Simulation summary

Crystal, System, Theory, Remark, Average polar displacement of Ti along a [Å], b component of the average Ti polar displacement [Å], Average Ti polar off-centering along c [Å]
perovskite CaTiO3 with 1 Bi for Ca and 1 Li for Ca in 8 formula units, "lowest arrangement found, stress-free, space group Pm, pseudocubic axes a ≤ b ≤ c", r2SCAN+rVV10, not checked against measurements; the perovskite cell's tilts and polarity may come from its cation order; includes local shifts around the defects, 0.000, 0.051, 0.108